Task: estimate the DFT-HSE06 result for an InBi2O4F(010) slab in C2/m, no. 12 (6.8 Å thick film).
Answer: computed minimum vertical band gap 3.487 eV

Task: estimate the DFT-HSE06 result for the (100) face of rubidium difluoroiodate (RbIO2F2) in Pca21, no. 29 (8.4 Å thick film).
Answer: computed minimum vertical band gap 5.706 eV

Q: What does DFT-HSE06 give for the (010) surface of Al5NAs4 in Cm (7.7 Å film)?
A: The computed minimum vertical band gap is 1.992 eV.

Task: estimate the vdW-DF-cx result for AgScSe2 in P212121, no. 19.
Answer: computed minimum vertical band gap 0.901 eV

Q: What does PBEsol+D3(BJ) give for Sb6S3Se2Te4 in Cm, no. 8?
A: The computed minimum vertical band gap is 0.307 eV.

Task: estimate the N12-SX result for a HfBa2S2Se2(100) slab in I4/mmm, no. 139 (12.3 Å thick film).
Answer: computed minimum vertical band gap 1.805 eV

Q: What does DFT-r2SCAN give for a HgAg2GeS3Te(010) slab in Cm, no. 8 (4.0 Å thick film)?
A: The computed minimum vertical band gap is 1.973 eV.

Task: estimate the r2SCAN+rVV10 result for Sn2CaK2S4 in C2/m, no. 12.
Answer: computed minimum vertical band gap 1.380 eV

Task: estimate the sX-LDA result for a MgSrH4(010) slab in Cmc21, no. 36 (13.3 Å thick film).
Answer: computed minimum vertical band gap 3.574 eV

Task: estimate the BEEF-vdW result for PtSSe in C2/m, no. 12.
Answer: computed minimum vertical band gap 0.619 eV

Task: estimate the DFT-PBEsol result for BiAsS3 in Pnma, no. 62 (remark: doubtful: it relaxed to a cell whose proportions differ from the given one's by over 8%).
Answer: computed minimum vertical band gap 0.876 eV

Q: What does DFT-r2SCAN give for the (100) surface of AlBN2 in P-4m2 (7.0 Å film)?
A: The computed minimum vertical band gap is 2.857 eV.

Q: What does HISS give for Pb2FeC6N6 in P-3, no. 147?
A: The computed minimum vertical band gap is 5.329 eV.

Task: estimate the HSE06+D3 result for a nanosheet of BiSF in P3m1, no. 156 (3 monolayers).
Answer: computed minimum vertical band gap 1.261 eV

Q: What does r2SCAN+D3(BJ) give for an AlSrSiH(11-20) slab in P3m1, no. 156 (16.8 Å thick film)?
A: The computed minimum vertical band gap is 1.239 eV.

Task: estimate the HISS result for monoclinic BiBa2SbO6.
Answer: computed minimum vertical band gap 4.588 eV